Calculated properties

We ran r²SCAN molecular dynamics on the recoil ejection of HfF from the surface of amorphous HfO2 with 6.7 OH per nm², then modified (OH replaced by F: 0.8 per nm²) (kick along the outward normal to the group HfF as a whole, which has 6 Hf-O bonds to the surface and whose Hf lies 1.67 Å below the highest atom, 1.19 nm² cell at 0 K, one trajectory after a recoil of 15.4 eV) (remark: may be off, as the trajectory didn't conserve energy well; the fragment may still share charge with the slab where its flight was stopped; a learned potential made the glass) and found that its normal kinetic energy of HfF at 137.63 fs is 2.62 eV, its normal kinetic energy of HfF at 170.62 fs is 2.36 eV, its normal kinetic energy of HfF at 200.13 fs is 3.61 eV, its normal kinetic energy of HfF at 228.26 fs is 2.93 eV and its normal kinetic energy of HfF at 258.12 fs is 2.62 eV.